Calculated properties

| Formula | Functional | Remark | Activation barrier relative to the adsorbed reactant [eV] |
|---|---|---|---|
| H-transfer step from adsorbed BHCl to the Ru(0001) surface, BHCl* → BCl* + H* | RPBE//rev-vdW-DF2 | the top lies below the separated reactants or products | -0.11 |